Computed values

Compound & System & Method & Remark & Result \\
\hline
CH₃CH₂OH(a) → CH₂CH₂OH(a) + H(a) on the Ru(0001) surface with a preadsorbed fluorine density of 11.8 atoms/nm² & supercell area of 1.02 nm² & optB88-vdW//rev-vdW-DF2 & the same calculation in rev-vdW-DF2 missed its lab check on clean surfaces' barriers; the barrier may be too high, as the path starts above the reactants' lowest state; any barrier to entering the layer is left out & TS energy vs. gas-phase reactant 0.18 eV \\
reaction Si2H6* → SiH3SiH2* + H* on Si-terminated PtSi(011) (axes b < a < c) precovered with 4.4 PF3 per nm² & supercell area of 1.58 nm² & rev-vdW-DF2 & this method missed its lab check on clean surfaces' barriers; the layer has a lower arrangement that the search missed; the barrier may be too high, as the path starts above the reactants' lowest state; counts from the reactant's rearranged layer; the top may be too high, as its layer is in a higher form than the reactant's; the search may have missed a lower arrangement of the layer & TS energy vs. gas-phase reactant 1.12 eV; coverage-induced shift of the transition-state energy from its clean-surface value, both relative to the gas phase 1.22 eV \\
RhF₆(a) → RhF₅(a) + F(a) on the Rh(111) surface with a preadsorbed aluminum density of 11.9 atoms/nm² & supercell area of 1.01 nm² & optB88-vdW//rev-vdW-DF2 & the same calculation in rev-vdW-DF2 missed its lab check on clean surfaces' barriers; the search may have missed a lower arrangement of the layer; further bonds break past the saddle & TS energy vs. gas-phase reactant -8.98 eV; coverage-induced shift of the transition-state energy from its clean-surface value, both relative to the gas phase -4.97 eV \\
reaction MoHCp(CO)3* → MoH(cyclo[CCHCHCHCH])(CO)3* + H* on Mo(110) precovered with 11.4 O per nm² & supercell area of 1.75 nm² & rev-vdW-DF2 & this method missed its lab check on clean surfaces' barriers; the layer has a lower arrangement that the search missed; the barrier may be far too high, as the path may not begin at the reactant's lowest pose & TS energy vs. gas-phase reactant -0.54 eV \\
Ir(CH₂CHCH₂)₃(a) → Ir(CH₂CHCH₂)₂(CH₂CHCH)(a) + H(a) on the Ir(111) surface with a preadsorbed oxygen density of 7.4 atoms/nm² & supercell area of 1.61 nm² & RPBE//rev-vdW-DF2 & the barrier may be too low, as DFT didn't follow the whole path; any barrier to entering the layer is left out & TS energy vs. gas-phase reactant 1.30 eV \\
reaction TaI₅* → TaI₄* + I* on Si-terminated TaSi₂(10-12) precovered with 3.9 N(CH₃)₂ per nm² & supercell area of 1.53 nm² & rev-vdW-DF2 & this method missed its lab check on clean surfaces' barriers; the surface itself rearranges & TS energy vs. gas-phase reactant -0.39 eV \\
the reaction SiI3N(C(CH3)(NCH(CH3)2))(CH(CH3)2)* → SiI2N(C(CH3)(NCH(CH3)2))(CH(CH3)2)* + I* on Ni/Si-terminated NiSi(010) (axes b < a < c) & - & r2SCAN+rVV10//rev-vdW-DF2 & the same calculation in rev-vdW-DF2 missed its lab check; the surface itself rearranges & TS energy vs. gas-phase reactant -0.85 eV \\
reaction TiF4* → TiF3* + F* on Al-terminated γ-TiAl(110) precovered with 6.6 C2H5 per nm² & supercell area of 1.37 nm² & RPBE//rev-vdW-DF2 & the surface itself rearranges; the layer rearranges into a higher form than its reference, and a lower one may exist; may include a further rebuilding of the surface; any barrier to entering the layer is left out & TS energy vs. gas-phase reactant 1.64 eV \\
decomposition of Mo(CO)₆* to Mo(CO)₅* + CO* on t-MoSi₂(112) with Si termination and a precoverage of 19.4 Mo/nm² & supercell area of 1.65 nm² & optB88-vdW//rev-vdW-DF2 & the same calculation in rev-vdW-DF2 missed its lab check on clean surfaces' barriers; only an estimate, as no saddle converged & TS energy vs. gas-phase reactant -4.93 eV \\
AlH(CH₃)₂* → Al(CH₃)₂* + H* on Cl-precovered Al/Ni-terminated NiAl(110) (7.5 Cl/nm²) & supercell area of 0.94 nm² & optB88-vdW//rev-vdW-DF2 & the same calculation in rev-vdW-DF2 missed its lab check on clean surfaces' barriers; the saddle has no imaginary mode on a rigid slab; the saddle is mainly another motion than the bond's breaking & TS energy vs. gas-phase reactant -1.53 eV; coverage-induced shift of the transition-state energy from its clean-surface value, both relative to the gas phase 0.11 eV \\
reaction Ru(acac)3* → Ru(CH3C(O)CC(CH3)O)(acac)2* + H* on Al-terminated RuAl(100) precovered with 11.2 H per nm² & 1.61 nm² cell, acac: acetylacetonate & optB88-vdW//rev-vdW-DF2 & the same calculation in rev-vdW-DF2 missed its lab check on clean surfaces' barriers; the barrier may be far too high, as the path may not begin at the reactant's lowest pose; any barrier to entering the layer is left out & TS energy vs. gas-phase reactant -2.92 eV \\
decomposition of WF₆* to WF₅* + F* over silicon-terminated tetragonal WSi₂(112) with preadsorbed chlorine (6.4 atoms/nm²) & supercell area of 1.24 nm² & rev-vdW-DF2 & this method missed its lab check on clean surfaces' barriers; the layer has a lower arrangement that the search missed; the surface itself rearranges; may include a further rebuilding of the surface & TS energy vs. gas-phase reactant 0.31 eV \\